Formula; Case; Theory; Remark; Result
stepwise complex formation reaction [YF(H2O)7]²⁺ + F⁻ ⇌ [YF2(H2O)6]⁺ + H2O in aqueous medium; -; r2SCAN-D4/SMD//B3LYP-D4 with no outer waters; "the same calculation in ωB97M-V/SMD missed its lab check; the method's mean absolute error on like measurements is 8.8 log units"; lg K for complex formation at 25 °C 16.8
the aqueous equilibrium [Cd(H2O)7]²⁺ + C3H3N2⁻ ⇌ [Cd(C3H4N2)(OH)(H2O)4]⁺ + 2 H2O; ligand, in any protonation state: imidazole; PBE0-D3(BJ)/SMD//B3LYP-D4 with 12 explicit outer waters; "the same calculation in ωB97M-V/SMD missed its lab check; the method's mean absolute error on like measurements is 2.2 log units"; lg K for complex formation at 25 °C 13.6
the aqueous equilibrium [Bi(H2O)8]³⁺ + C4H4O6²⁻ ⇌ [Bi(C4H4O6)(H2O)5]⁺ + 3 H2O; ligand, in any protonation state: L-tartrate; r2SCAN-D4/SMD//B3LYP-D4 with 12 explicit outer waters; "the same calculation in ωB97M-V/SMD missed its lab check; the method's mean absolute error on like measurements is 1.9 log units"; lg K for complex formation at 25 °C 8.9
substitution of NH3 for H2O in aqueous [Ca(H2O)8]²⁺ to form [Ca(NH3)(H2O)7]²⁺; -; r2SCAN-D4/SMD//B3LYP-D4 with 12 explicit outer waters; "the same calculation in ωB97M-V/SMD missed its lab check; the method's mean absolute error on like measurements is 1.9 log units"; lg K for complex formation at 25 °C 1.4
complex formation equilibrium [In(H2O)6]³⁺ + C2H8N2 ⇄ [In(C2H8N2)(H2O)4]³⁺ + 2 H2O in aqueous medium; ligand, in any protonation state: ethylenediamine; ωB97M-V/C-PCM//B3LYP-D4 with no outer waters; the same calculation in ωB97M-V/SMD missed its lab check; lg K for complex formation at 25 °C 22.7
the aqueous equilibrium [Cu(H2O)6]²⁺ + C7H3NO4²⁻ ⇌ [Cu(C7H3NO4)(H2O)2] + 4 H2O; ligand, in any protonation state: dipicolinate; PBE0-D3(BJ)/SMD//B3LYP-D4 with 12 explicit outer waters; "the same calculation in ωB97M-V/SMD missed its lab check; the method's mean absolute error on like measurements is 2.2 log units; a structure keeps a stray imaginary mode"; lg K for complex formation at 25 °C 17.5
substitution of NH3 for H2O in aqueous [Ni(NH3)2(H2O)4]²⁺ to form [Ni(NH3)3(H2O)3]²⁺; -; PBE0-D3(BJ)/SMD//B3LYP-D4 with no outer waters; "the same calculation in ωB97M-V/SMD missed its lab check; the method's mean absolute error on like measurements is 8.8 log units"; lg K for complex formation at 25 °C 4.8
the aqueous equilibrium [SnCl(H2O)5]³⁺ + Cl⁻ ⇌ [SnCl2(H2O)4]²⁺ + H2O; -; ωB97M-V/SMD//B3LYP-D4 with 12 explicit outer waters; "this method missed its lab check; the method's mean absolute error on like measurements is 1.8 log units"; "lg K for complex formation at 25 °C 4.4; standard Gibbs free energy of reaction at 25 °C -25.1 kJ mol⁻¹"
aqueous equilibrium [Ce(H2O)9]⁴⁺ + C2H4NO2⁻ ⇌ [Ce(C2H5NO2)(OH)(H2O)5]³⁺ + 3 H2O; ligand, in any protonation state: glycinate; r2SCAN-D4/SMD//B3LYP-D4 with no outer waters; "the same calculation in ωB97M-V/SMD missed its lab check; the method's mean absolute error on like measurements is 8.8 log units"; lg K for complex formation at 25 °C 28.1
the aqueous equilibrium [Ag(H2O)5]⁺ + S2O3²⁻ ⇌ [Ag(S2O3)(H2O)]⁻ + 4 H2O; ligand, in any protonation state: thiosulfate; PBE0-D3(BJ)/SMD//B3LYP-D4 with no outer waters; "the same calculation in ωB97M-V/SMD missed its lab check; the method's mean absolute error on like measurements is 8.8 log units; a structure keeps a stray imaginary mode"; lg K for complex formation at 25 °C 19.2
displacement of 2 H2O from [Cd(H2O)7]²⁺(aq) by C3H4N2(aq) to form [Cd(C3H4N2)(H2O)5]²⁺(aq); ligand, in any protonation state: pyrazole; r2SCAN-D4/SMD//B3LYP-D4 with 12 explicit outer waters; "the same calculation in ωB97M-V/SMD missed its lab check; the method's mean absolute error on like measurements is 1.9 log units"; lg K for complex formation at 25 °C 3.4
the aqueous equilibrium [Fe(C2H7NO)(H2O)5]³⁺ + C2H7NO ⇌ [Fe(C2H8NO)2(OH)2(H2O)2]³⁺ + H2O; ligand, in any protonation state: ethanolamine; PBE0-D3(BJ)/SMD//B3LYP-D4 with no outer waters; "the same calculation in ωB97M-V/SMD missed its lab check; the method's mean absolute error on like measurements is 8.8 log units"; lg K for complex formation at 25 °C 9.1